Ta8Ir (I4/mmm); phonons alone in PBEsol, at 300 K, with spin-orbit coupling; phonon-limited electrical resistivity at 300 K including spin-orbit coupling: 21.82 micro-ohm cm; electronic mean free path ℓ at T = 300 K with spin–orbit interaction: 4.9 nm
Sc2HfN3 (scandium hafnium nitride) (P-3m1); phonons alone in PBEsol, at 300 K, with spin-orbit coupling; phonon-limited electrical resistivity at 300 K including spin-orbit coupling: 12.19 micro-ohm cm; electronic mean free path ℓ at T = 300 K with spin–orbit interaction: 12.4 nm
Pt2In3 intermetallic (P-3m1); phonons alone in PBEsol, at 300 K, with spin-orbit coupling; phonon-limited electrical resistivity at 300 K including spin-orbit coupling: 10.61 micro-ohm cm; electronic mean free path ℓ at T = 300 K with spin–orbit interaction: 18.2 nm
YAgBi2 intermetallic (P4/nmm); phonons alone in PBEsol, at 300 K, with spin-orbit coupling; phonon-limited electrical resistivity at 300 K including spin-orbit coupling: 36.01 micro-ohm cm; electronic mean free path ℓ at T = 300 K with spin–orbit interaction: 9.4 nm